Calculated properties

- amorphous ZrO2, reaction Zr-O + H2S → Zr-SH + H-O of one molecule with one Zr-O bond, lowest found in a search over such bonds: PBE0-D3(BJ) on r2SCAN+rVV10 geometries (remark: barely checked against measurements; a learned potential made the glass; probably about 0.2 eV too low, to judge by coupled cluster on molecules; the search is unsure in glasses with a metal; the molecule may have easier ways to react; the attacked bond doesn't fully break) reaction barrier measured from the free molecule and the empty glass 0.91 eV
- w-aluminium nitride, pair made of a Zn atom occupying an Al lattice site and a N-site vacancy (Zn_Al–V_N), charge +1, spin 1/2, about Cs symmetry, nucleus: Al with 3 N at 1.84 to 1.85 Å, with the most spin, mean of 2 alike: DD-PBE0 on HSE06 geometries ²⁷Al nuclear quadrupole coupling constant (NQCC) 22.5 MHz, Voronoi atomic spin population ρ 0.219 electrons
- initially clean ZrN(100) with 9.5 nm⁻² N exchanged for O, removal of one surface atom as Zr(g), surface area of 0.84 nm² per cell: r2SCAN+rVV10 (remark: not checked against measurements; an upper bound) minimum removal energy over the sites sampled, any ligands coming from the surface 6.72 eV
- ZnF2 (110) with one ZnF2 unit added, reaction ZnBr* + F* + HBr(g) → ZnBr2* + HF(g) at the added Zn atom (originally bonded to 5 F), surface area of 1.65 nm² per cell: rev-vdW-DF2//r2SCAN+rVV10 (remark: not checked against measurements) energy of reaction for ligand uptake -0.45 eV
- a Ga vacancy near the interface of Al2SiO5 on GaN(0001), 6.1 Å into the GaN from interface 1, the Ga face, (0001), of GaN against Al2SiO5, at a site bonded to 4 N, Fermi level at the VBM of GaN, against α-Ga: HSE06 (remark: one site in one model; the defect moves or rebonds away from this site; a hybrid's energy for a metal is a doubtful reference; not checked against measurements) ΔHf (q = +2) 6.18 eV
- germanium (100) surface in the 2×1 reconstruction with one iodine atom at each end of every dimer, etch step (*Ge)2(*GeI)GeI + HCl(g) → (*Ge)2GeICl + *GeHI (HCl breaking the Ge-Ge dimer bond), simulation cell of 1.28 nm²: transition-state theory on RPBE//r2SCAN+rVV10 (remark: r2SCAN+rVV10 missed its lab check on barriers) log10 of the reaction rate per free site in s⁻¹ from the gas phase at 1 Torr and 25 °C -43.7, log10 of the reaction rate per free site in s⁻¹ from the gas phase at 1 Torr and 250 °C -23.8, log10 of the reaction rate per free site in s⁻¹ from the gas phase at 1 Torr and 600 °C -13.1
- diamond (carbon), pair made of a substitutional Ge impurity and a native C interstitial (Ge_C–C_i), charge -2, Cs symmetry, local vibrational mode: the highest of 5 found about its light atoms, mainly a stretch of C-C: r²SCAN (remark: the defect has a further local mode, which wasn't calculated) change in harmonic wavenumber when the defect's carbon-12 atom is replaced by carbon-13 -41.6 1/cm, ¹²C→¹³C isotope shift of the harmonic frequency for one C atom 1.33 Å from the defect's C -24.7 1/cm
- oxygen vacancy near the Al2O3/Al0.25Ga0.75N(0001) interface, depth 3.1 Å in a-Al2O3 from interface 1 with the Ga face (0001) of Al0.25Ga0.75N, site with 3 Al neighbours: HSE06 (remark: one site in one model; not converged with the cell's size; a lower structure may be missing; this method missed its lab check; includes rebonding) total mass-weighted displacement, +2/0 14.5 amu^½ Å
- isolated Ni adatom at a close-packed step edge of Al(100): r2SCAN+rVV10 (remark: the adatom is metastable, as it's lower once it enters or rearranges the surface) distance to the nearest Al atom at the step's foot 2.24 angstrom, absolute Hirshfeld spin moment at the foot of the step 0.00 Bohr magnetons
- aqueous reaction Y(OH)2(H2O)-OSi(OH)3 + F⁻ (Y–O cleavage, Y silicate cluster model), extra explicit waters: 3, etchant: 1 M, path: new group binds to the metal first: ωB97M-V/SMD//B3LYP-D4 (remark: this method missed its lab check; the metal has fewer neighbors than in many solids, so may react far more easily than its film; the metal may hold too few waters; ωB97M-V's barriers on metals are below measured ones; forms with a further bridge, which can be much lower, were left out) in vacuo electronic energy contribution to the free energy of activation at 25 °C 72.9 kJ mol⁻¹, ΔΔG‡_solv (continuum model, 25 °C) -40.3 kJ mol⁻¹, ZPE contribution to ΔG‡ at 25 °C -2.1 kJ mol⁻¹, thermal enthalpy contribution to the Gibbs free energy of activation at 25 °C -2.4 kJ mol⁻¹, −TΔ‡S (25 °C) 5.5 kJ mol⁻¹
- fluorinated m-HfO2(001) with 7.6 bridging F/nm², surface Hf atom (bonded to 4 O and 2 F, and to N of the adsorbate; 0.9 Å below the adsorbate-free surface's top heavy atom; one of 2 alike) beside intact adsorbed Hf(NMe2)4, adsorbed at a surface density of 0.95 × 10¹⁴ per cm²: r2SCAN+rVV10 (remark: one of several forms of this termination; the surface is metastable, as it has a lower form) smallest bond length d(Hf–O) 1.94 angstrom, longest Hf–O bond 2.42 angstrom, smallest bond length d(Hf–F) 2.11 angstrom, longest Hf–F bond 2.15 angstrom, interatomic distance of the Hf-N bond (substrate to adsorbate) 2.32 angstrom
- C-type scandium sesquioxide, F atom occupying an O lattice site (F_O), total magnetic moment 1 μB for q = 0 and 0 μB for q = -1: r²SCAN (remark: one charge would lose its carrier to a band; from an extrapolated curve; such barriers missed their lab check, and real ones can be far lower) Eb (Marcus), electron capture, q = 0 0.25 eV
- gaseous MgH(NH2), name: amidohydridomagnesium: binary-encounter-Bethe (BEB) theory on G0W0 levels//ωB97X-D3(BJ) (remark: not checked against measurements) rate coefficient for ionization by electron impact (Maxwell–Boltzmann distribution, k_BT_e = 2 eV) 3.7e-16 m³/s, rate coefficient for ionization by electron impact (Maxwell–Boltzmann distribution, k_BT_e = 3 eV) 2.5e-15 m³/s, rate coefficient for ionization by electron impact (Maxwell–Boltzmann distribution, k_BT_e = 5 eV) 1.3e-14 m³/s, rate coefficient for ionization by electron impact (Maxwell–Boltzmann distribution, k_BT_e = 10 eV) 5.7e-14 m³/s
- Pt(111) (clean surface), C atom (bonded to H and 2 O) of intact adsorbed HCOOH, adsorbed at a surface density of 0.94 × 10¹⁴ per cm²: RPBE ΔSCF on r2SCAN+rVV10 geometries C 1s core-level binding energy (CLBE, Fermi-level reference, aligned to one measured peak) 287.37 eV
- interstitial H near the interface of Al2O3 on In-terminated InAs(001), 2.0 Å into the InAs from interface 2, the lower cation-terminated (001) face of InAs against Al2O3, bonded to 1 As at charge +1, bonded to 1 In at charge -1: HSE06 (remark: one site in one model; one charge is only metastable; this method missed its lab check) Et − Ev (0/-1), InAs 0.46 eV, thermodynamic transition level (0/-1), energy below the conduction band edge of InAs -0.21 eV, Fermi level above the amorphous Al2O3 VBM at which charge states 0 and -1 have equal formation energy 2.28 eV, (0/-1) charge transition level below the CBM of amorphous Al2O3 3.16 eV
- WC (P-6m2), WC-type structure, under a constant hydrostatic pressure of 8 GPa, in shear on (0001) along [1-100], other stresses relaxed, stress and strain counted from the hydrostatic state: r²SCAN minimum eigenvalue of the acoustic tensor at 14% shear strain 82.6 GPa
- amorphous In-Ga-Zn oxide (In:Ga:Zn = 1:1:2), Ga atom (bonded to 4 O and 1 H; to 4 O without the defect; 1.72 Å from the defect) at an O vacancy holding one H (charge -1; as H on metal; the missing O was bonded to 1 In, 1 Ga and 2 Zn; nearest metals In at 1.6 Å, Ga at 1.6 Å, Zn at 2.5 Å, Ga at 2.9 Å and Zn at 2.9 Å): r²SCAN (remark: such values missed their lab check; a learned potential made the glass; metals trap two of the electrons, and in HSE06 such forms are almost never as stable as charge +1; the sign means little, as η is near 1) ⁷¹Ga quadrupolar coupling constant C_Q 15.2 MHz, electric-field-gradient (EFG) asymmetry η 0.90
- HfSiO4 (I41/amd), Al on Si's site next to a vacancy of O, charge 0, spin 1/2, about Cs symmetry, nucleus: Si with 4 O at 1.63 to 1.65 Å, 5.46 Å from the atom with the most spin: DD-PBE0 on HSE06 geometries (remark: the isotropic part lacks core polarization) ²⁹Si a_iso -17.5 MHz, silicon-29 dipolar hyperfine coupling constant (A∥ − A_iso)/2 -0.71 MHz
- initially bare 4H-SiC(11-20), after adsorbing 11.2 HCl per nm², 1.07 nm² cell: RPBE//r2SCAN+rVV10 (remark: a rebuilt layer, which a real surface needn't reach; r2SCAN+rVV10 missed its lab check on level shifts) change in the vacuum level from the unmodified surface, with potentials aligned deep in the slab 0.85 eV
- 3-atom Fe cluster on the bare TaC(100) surface, not reacted with the substrate: RPBE (remark: the same calculation in r2SCAN+rVV10 missed its lab check) relative energy of the upright or heaped isomer with respect to the flat-lying isomer 1.68 eV
- amorphous In-Ga mixed oxide with a molar In-to-Ga ratio of 1:1, In atom (bonded to 6 O; 2.24 Å from the defect) at an O vacancy (charge +2; the missing O was bonded to 1 In and 2 Ga; nearest metals In at 2.2 Å, Ga at 2.4 Å, Ga at 2.8 Å, In at 2.9 Å and In at 3.4 Å): r²SCAN (remark: such values missed their lab check, which had only other elements; a learned potential made the glass; includes a lasting rearrangement of the glass) ¹¹⁵In nuclear quadrupole coupling constant (C_Q) 219 MHz, electric-field-gradient (EFG) asymmetry η 0.59
- α-cristobalite SiO2(101) with 4.9 single silanols per nm², band of the antisymmetric N-C stretch of CH3 bonded to N (mixed with the rock of CH3 bonded to N; the lower in wavenumber of 2 such; one mode per cell) at the reacting site after the step O-H* + HfCp(NMe2)3 → O-Hf(NMe2)3* + CpH, 1.6 nm² cell: r2SCAN+rVV10 (remark: not checked against measurements; the product may have lower forms) absolute IR intensity A per cell (E-field perpendicular to the surface) 12 km/mol
- Si0.5Ge0.5(100)-(2×1), with one H on each dimer atom, surface Ge atom (bonded to H, Si and Ge, and to C of the adsorbate; 0.1 Å above the adsorbate-free surface's top heavy atom) beside intact adsorbed CH2, coverage 0.82 per nm²: r2SCAN+rVV10 (remark: one random arrangement of the alloy; partly dissociated, with a bond stretched by over 18%; at best metastable, as a reacted form is lower; a bond of the surface opens) d_Ge-H 1.54 angstrom, d_Ge-Si 2.40 angstrom, Ge-Ge bond distance 2.44 angstrom, interatomic distance of the Ge-C bond (substrate to adsorbate) 1.99 angstrom
- gaseous CoCp(CO)(N2), name: carbonyl(cyclopentadienyl)(dinitrogen)cobalt: B2GP-PLYP-D3(BJ)//ωB97X-D3(BJ) (remark: not checked against measurements; the double hybrid and the other functionals disagree; a ground state's spin is unsure) adiabatic electron affinity (anion is a weakly bound complex of fragments) -0.66 eV
- amorphous indium gallium zinc oxide with an atomic ratio of In:Ga:Zn = 3:2:1, O vacancy holding one H (charge 0; as H on metal; the missing O was bonded to 1 In, 1 Ga and 2 Zn; nearest metals Zn at 1.9 Å, Ga at 1.9 Å, Zn at 2.4 Å, In at 2.4 Å and Ga at 2.6 Å): LAK on r2SCAN geometries (remark: not checked against measurements; a learned potential made the glass; this form is never the stable one in HSE06) standard deviation of the full EPR spectrum due to In, Ga and H hyperfine splittings 78.4 mT, rms width of the whole ESR spectrum from In, Ga and H hyperfine coupling with the dominant nucleus omitted 5.5 mT, spin delocalization (participation ratio, fraction of the ~170-atom cell) 0.038
- ditantalum carbide (P-3m1), Nb in an interstitial position (Nb_i): r²SCAN (remark: not checked against measurements; a lower, disordered structure isn't counted) heat of solution of Nb from bulk niobium 8.56 eV
- the reaction Rh(acac)(cod)* + O* → Rh(cod)* + CH3C(O)2CHC(CH3)O* on Rh(211) precovered with 7.9 O per nm², 1.78 nm² cell, acac: acetylacetonate, cod: 1,5-cyclooctadiene: harmonic transition-state theory on r2SCAN+rVV10//rev-vdW-DF2 (remark: the same calculation in rev-vdW-DF2 missed its lab check on clean surfaces' barriers; the surface itself rearranges; the layer rearranges into a higher form than its reference, and a lower one may exist; only an estimate, as no saddle converged; the slab's lower magnetic state isn't used; may be too fast, as any rise to the separated fragments isn't counted) log10(kf/s⁻¹) at 200 °C, per site at unit coverages 0.1, log10(kf/s⁻¹) at 300 °C, per site at unit coverages 2.4, log10(kf/s⁻¹) at 400 °C, per site at unit coverages 4.0
- am-Ga2O3, Ga atom (bonded to 4 O; 3.53 Å from the defect) (the higher in coupling of 2 such) at an O vacancy (charge +2; the missing O was bonded to 4 Ga; nearest metals Ga at 2.1 Å, Ga at 2.1 Å, Ga at 2.3 Å, Ga at 2.4 Å and Ga at 3.1 Å): HSE06 on r2SCAN geometries (remark: such values missed their lab check; a learned potential made the glass) ⁷¹Ga quadrupolar coupling constant C_Q 16.9 MHz
- Cl + Al(C2H5)3 → HCl + Al(CH3CH)(C2H5)2 (abstraction, gas phase): ωB97X-D3(BJ) molar reaction entropy ΔrS at T = 298 K and p = 1 bar 31.6 J/(mol K), zero-point energy difference (products minus reactants) -14.9 kJ mol⁻¹
- oxygen vacancy near the SiO2/Si(001) interface, 5.9 Å into the amorphous SiO2 from interface 1, total charge +1, reaction: Si-H-Si → Si-Si + H on a nearby anion: r2SCAN + harmonic transition-state theory (remark: one path at one site in one model; only H's modes are counted; no tunnelling; not checked against measurements) kH/kD for the forward reaction at 125 °C 2.1, kH/kD for the forward reaction at 400 °C 1.7, kinetic isotope effect on the reverse rate constant, kH/kD, at 125 °C 4.1, kinetic isotope effect on the reverse rate constant, kH/kD, at 400 °C 2.4
- 5-atom Zn cluster on the bare MgO(100) surface, minimum-energy configuration found, non-reacted with the surface: rev-vdW-DF2 (remark: the same calculation in r2SCAN+rVV10 missed its lab check; a larger cell may hold a lower, longer shape) cluster binding energy per atom vs. separated adatoms on the surface (positive = bound) 0.16 eV, dissociation energy for loss of one atom as an isolated adatom 0.16 eV, formation energy per atom relative to the bulk metal 0.78 eV, Eb/n relative to isolated gas-phase atoms (positive = bound) 0.32 eV, fragmentation energy into adsorbed clusters of 3 and 2 atoms 0.49 eV
- low-density a-InGaZnO4 (ρ = 5.24 g/cm³), H atom (neighbours Zn at 1.71 Å (which has 3 O), Zn at 1.73 Å (4 O); nearest O at 2.89 and 2.97 Å) at an O vacancy holding one H (charge 0; as H on metal; the missing O was bonded to 2 In and 2 Zn; nearest metals Zn at 1.8 Å, Zn at 2.0 Å, Ga at 3.3 Å, In at 3.3 Å and In at 3.4 Å): LAK on r2SCAN geometries (remark: not checked against measurements; a learned potential made the glass; it may ionize in a larger cell; this form is never the stable one in HSE06) isotropic ¹H HFCC 14.1 MHz, A_min(¹H) (hyperfine principal value of smallest magnitude) 12.8 MHz, ¹H A-tensor principal value (middle by absolute value) 13.4 MHz, largest-magnitude principal value of the ¹H hyperfine tensor 16.2 MHz